DFT results

Crystal	Symmetry	Case	Method	Remark	Surface energy σ [J/m²]
Ti2Cr2C3 (001)	C2/m	9.6 Å thick layer	SevenNet-0 (machine-learned potential)	-	1.70
YPt5Al2 (100)	I4/mmm	10.2 Å thick layer	MACE-MPA-0 (machine-learned potential)	-	1.48
NaBGeO4 (100)	I-4	4.8 Å thick layer	PBEsol	-	0.47
MnFe2Co (110)	Pmm2	10.2 Å thick layer	PET-OMat-S (machine-learned potential)	-	2.62
Fe3As	P63/mmc	(10-10) surface, 4.3 Å film	mBEEF	doubtful: it includes the strain energy of another functional's geometry	0.85
K2BF6	Cm	(010) surface, 5.2 Å film	HSE06	doubtful: it includes the strain energy of another functional's geometry	0.06
YScInN3 (001)	P4/nmm	13.9 Å thick layer	PET-MAD-S 1.6 (machine-learned potential)	-	0.97
Ag7In3	C2/m	(110) surface, 8.1 Å film	HISS	doubtful: it includes the strain energy of another functional's geometry	0.86
wolframite-type GaNbO4 (001)	-	9.9 Å thick layer	PBEsol	-	1.31
ZrTe2 (110)	C2/m	10.7 Å thick layer	optB88-vdW	doubtful: it includes the strain energy of another functional's geometry	0.74
Ru2RhCo3	P3m1	(11-20) surface, 5.2 Å film	MACE-MPA-0 (machine-learned potential)	-	2.55
LaCu2GaGe (100)	P4/nmm	6.3 Å thick layer	r²SCAN+SOC	doubtful: it includes the strain energy of another functional's geometry	1.37
ZrTa3Ga2 (110)	Fmm2	4.5 Å thick layer	PBEsol	-	2.16
Y3AlSe2	Immm	(001) surface, 12.7 Å film	PET-MAD-S 1.6 (machine-learned potential)	-	1.01
Ag2Zn8Ga (100)	C2/m	13.4 Å thick layer	HSE06	doubtful: it includes the strain energy of another functional's geometry	0.94
Ni2Cu	C2/c	(110) surface, 10.7 Å film	PBEsol	-	2.38